Simulation summary

Task: estimate the r2SCAN+rVV10 result for Pm-3m TiRu(111) on P-3m1 BaMg2Bi2(0001) (remark: this method failed a lab check: work of separation).
Answer: separation work 2.64 J/m2

Q: What does r2SCAN+rVV10 give for a film of hexagonal NdGa2(0001) on monoclinic ScAl3N4(010) [wurtzite (11-20)], lattice match 2?
A: The shortest interatomic distance across the interface is 2.31 Å and the interfacial dipole is 0.339 eV.

Q: What does r2SCAN give for Fe3Co2Ga3 [R3m]?
A: The site magnetic moment (max.) is 2.93 μB, the volume magnetization μ0M is 1.19 T, the absolute value of the spin polarization at EF is 41 % and the energy advantage of parallel spin alignment over the best alternative arrangement is 12 meV per magnetic atom.

Task: estimate the r2SCAN+rVV10 with HSE06 band edges result for the cubic CoSi(100)/cubic LaP(100) interface (remark: this method failed a lab check: a barrier's change between two metals on one substrate).
Answer: n-type Schottky barrier height -0.360 eV and p-type Schottky barrier height 0.434 eV

Task: estimate the HSE06 with spin–orbit coupling result for the InxGa1−xAs (x = 0.375)/In0.8125Ga0.1875As0.6875P0.3125 heterojunction, (001) orientation, at the in-plane lattice constant of InP.
Answer: conduction band offset of In0.8125Ga0.1875As0.6875P0.3125 with respect to In0.375Ga0.625As 0.0164 eV, valence band offset of In0.375Ga0.625As with respect to In0.8125Ga0.1875As0.6875P0.3125 0.110 eV, theoretical band gap of In0.375Ga0.625As 0.602 eV and theoretical band gap of In0.8125Ga0.1875As0.6875P0.3125 0.728 eV

Task: estimate the r2SCAN+rVV10 with HSE06 band edges result for tetragonal Ba3TiS5(001) on a sulvanite-type Cu3TaTe4(100) substrate.
Answer: valence band offset of Ba3TiS5 with respect to Cu3TaTe4 0.356 eV and conduction band offset of Ba3TiS5 with respect to Cu3TaTe4 0.927 eV

Task: estimate the r2SCAN result for the (031) face of orthorhombic BaMg5Tl2 [Immm, orthorhombic].
Answer: surface energy per unit area 0.70 J/m2

Q: What does r2SCAN+rVV10 give for I4/mmm Mn2Au(001) on R-3m NaScO2(10-14) (remark: this method failed a lab check: work of separation)?
A: The separation work is 1.61 J/m2.

Q: What does r2SCAN+rVV10 give for a film of cubic NaCl(100) on cubic Si(111), lattice match 4?
A: The shortest interatomic distance across the interface is 2.30 Å.

Task: estimate the r2SCAN+rVV10 result for a film of monoclinic ZrO2(11-1) on monoclinic ZnWO4(111), lattice match 2.
Answer: separation work 1.52 J/m2, shortest interatomic distance across the interface 1.96 Å and interfacial dipole -0.188 eV

Q: What does r2SCAN+rVV10 give for a film of orthorhombic NiGe(011) on orthorhombic InGaN2(110) [wurtzite (10-10)]?
A: The shortest interatomic distance across the interface is 1.90 Å and the interfacial dipole is 0.526 eV.

Q: What does r2SCAN+rVV10 give for a film of cubic BP(100) on cubic Rb2PtCl6(100)?
A: The shortest interatomic distance across the interface is 2.97 Å.

Q: What does r2SCAN+rVV10 with HSE06 band edges give for hexagonal AlN(10-10) on a cubic AgSbF6(100) substrate?
A: The valence band offset of AlN with respect to AgSbF6 is 2.04 eV and the conduction band offset of AlN with respect to AgSbF6 is 4.34 eV.

Q: What does r2SCAN+rVV10 with HSE06 band edges give for P41212 SiO2(100) on Pnnm In4Se3(010)?
A: The valence band offset of SiO2 with respect to In4Se3 is -3.53 eV and the conduction band offset of SiO2 with respect to In4Se3 is 3.40 eV.

Task: estimate the r2SCAN+rVV10 result for Fm-3m ThP(100) on Pnma NiSi(001), fit 4.
Answer: separation work 1.99 J/m2, shortest interatomic distance across the interface 2.34 Å and contact potential difference -1.72 eV

Q: What does r2SCAN+rVV10 with HSE06 band edges give for Fm-3m NdS(100) on P63mc KSnAs(10-10) (remark: this method failed a lab check: a barrier's change between two metals on one substrate; 4f levels left out)?
A: The n-type Schottky barrier height is 0.745 eV and the p-type Schottky barrier height is 0.116 eV.